Calculated properties

formula & symmetry & case & functional & remark & result \\
\hline
MgAuCu₂ & I4/mmm & (100) surface plane, 3.9 Å thick film & HSE & - & density of states within about 0.2 eV of the Fermi energy 0.356 states/eV per atom \\
Nb3B4 & Immm & (100) surface, 6.3 Å film & GGA-PBEsol & - & density of states within about 0.2 eV of the Fermi energy 0.406 states/eV per atom \\
iron boride Fe$_2$B & I4/mcm & (100) surface plane, 10.0 Å thick film & GGA-PBEsol & - & density of states within about 0.2 eV of the Fermi energy 0.856 states/eV per atom; spin polarisation near the Fermi level -22.77 %; highest spin magnetic moment among all atomic sites 2.439 Bohr magnetons \\
intermetallic Mg$_2$NiGa$_3$ & Cmcm & (010) surface plane, 12.7 Å thick film & LDA & - & density of states within about 0.2 eV of the Fermi energy 0.434 states/eV per atom \\
Hf$_5$C$_4$N & I4/m & - & HSE & - & density of states within about 0.2 eV of the Fermi energy 0.117 states/eV per atom \\
intermetallic Cu$_5$Zn$_2$Al & I4/mmm & (100) surface plane, 7.4 Å thick film & GGA-PBEsol & doubtful & density of states within about 0.2 eV of the Fermi energy 0.401 states/eV per atom \\
intermetallic WCoPt$_2$ & I4/mmm & - & HSE03 & - & density of states within about 0.2 eV of the Fermi energy 0.542 states/eV per atom; spin polarisation near the Fermi level -24.04 %; highest spin magnetic moment among all atomic sites 2.281 Bohr magnetons \\
rhodium nickel germanide Rh$_2$NiGe & Fm$\bar{3}$m & - & HISS & doubtful: the cells may be in different spin or electronic states, so their differences needn't come from the stated change & density of states within about 0.2 eV of the Fermi energy 0.912 states/eV per atom; spin polarisation near the Fermi level -85.50 %; highest spin magnetic moment among all atomic sites 1.085 Bohr magnetons \\
intermetallic CaMgAu$_2$ & R$\bar{3}$m & (10$\bar{1}$0) surface plane, 9.4 Å thick film & r²SCAN+SOC & - & density of states within about 0.2 eV of the Fermi energy 0.404 states/eV per atom \\
intermetallic V$_3$CoNi$_2$ & P4/mmm & (110) surface plane, 8.9 Å thick film & r²SCAN & - & density of states within about 0.2 eV of the Fermi energy 1.074 states/eV per atom \\
AgInSn & R3m & (11-20) surface, 8.4 Å film & optB88-vdW & - & density of states within about 0.2 eV of the Fermi energy 0.383 states/eV per atom \\
TiAuAl & P-6m2 & (11-20) surface, 8.7 Å film & MS-B86bl & - & density of states within about 0.2 eV of the Fermi energy 1.092 states/eV per atom \\